compound	symmetry	method	remark	result
Heusler LiPd<sub>2</sub>Si	-	r²SCAN	-	mean specific surface energy of the Wulff polyhedron 1.05 J m-2; Wulff shape flatness 1; elongation of the equilibrium morphology 1; ECS sphericity 0.93; nanoparticle formation energy (size 5 nm) -0.570 eV/atom
tetragonal MgZn<sub>2</sub>BeTe<sub>4</sub>	I-42m	HSE06	-	hole Fermi surface complexity factor (HSE06) 1.6; minimum effective mass of holes over all directions at the HSE06 level 0.52 m_0; largest eigenvalue of the HSE06 hole effective mass tensor 0.53 m_0; HSE06 minimum direct VB1–VB2 splitting near the VBM 0.01 eV; assured HSE06 complexity factor for holes 1.6; assured DOS mass m<sub>d</sub>* for holes from HSE06 0.72 m_0
orthorhombic Zr<sub>34</sub>Mo<sub>2</sub>O<sub>37</sub>	Amm2	r²SCAN	the magnetic order is undecided	net magnetic moment μ 0.01 μB/atom
Ag17PdF9	P3m1	r²SCAN	-	V/N 14.7 Å³ per atom
orthorhombic Hf<sub>2</sub>PtN	Cmcm	r²SCAN	-	formation energy from the elements -1.48 eV/atom
monoclinic GeTa<sub>2</sub>O<sub>6</sub>	Cc	r2SCAN+rVV10	-	rigidity modulus 74 GPa; tensile modulus 189 GPa
monoclinic TiGe<sub>2</sub>O<sub>6</sub>	C2/c	r²SCAN	-	V/N 14.6 Å³ per atom
HgMnTeO6	P321	r2SCAN+U	-	bulk modulus K 153 GPa